First-principles data

Formula & Case & Functional & Result \\
\hline
atomic Cl adsorbed on Ir(111) precovered with 5.8 O per nm² & 1.03 nm² cell & rev-vdW-DF2 & sum of net atomic Bader charges over the adsorbate -0.34 e; ΔΦ_ads 0.20 eV; harmonic ν_max of the adsorbate 303 1/cm \\
PH adsorbate on Mo(110) & - & rev-vdW-DF2 & sum of net atomic Bader charges over the adsorbate -0.66 e; ΔΦ upon adsorption (1 adsorbate per 1.12 nm²) -0.14 eV; harmonic ν_max of the adsorbate 2259 1/cm \\